Calculated properties

r²SCAN run on orthorhombic Ca2Ge5Ir3 [Ibam, no. 72] finished: ΔHf = -0.6 eV atom⁻¹
r²SCAN run on orthorhombic AlCo2Y2 [Cmmm, no. 65] finished: ΔHf = -0.2 eV atom⁻¹
r²SCAN run on NiMn10N8 [C2/m] finished: ΔHf = -0.5 eV atom⁻¹
r²SCAN run on orthorhombic Ga8In3Sn3 [Immm, no. 71] finished: ΔHf = 0.1 eV atom⁻¹
r²SCAN run on tetragonal AuRuSc2 [P4/mmm, no. 123] finished: ΔHf = -0.7 eV atom⁻¹
r²SCAN run on Rb2HPO4·2H2O [P21/c] finished: ΔHf = -1.7 eV atom⁻¹
r2SCAN+rVV10 run on TlPuGe2Br8 [P-1] finished: ΔHf = -1.0 eV atom⁻¹
r²SCAN run on monoclinic Mg2NbNi3Sb3 [Cc, no. 9] finished: ΔHf = -0.5 eV atom⁻¹
r²SCAN run on hexagonal CoMnSi [P-62m, no. 189] finished: ΔHf = -0.4 eV atom⁻¹
r²SCAN run on monoclinic CaHfNa2O4 [P2/m, no. 10] finished: ΔHf = -2.9 eV atom⁻¹
r²SCAN run on monoclinic Ba3InSr [C2/m, no. 12] finished: ΔHf = -0.2 eV atom⁻¹
r²SCAN run on rhombohedral Al12IrMg16 [R3m, no. 160] finished: ΔHf = -0.1 eV atom⁻¹